Simulation summary

compound  symmetry  theory  theoretical band gap [eV]
AuAlS2  P42/m  r2SCAN+rVV10  3.47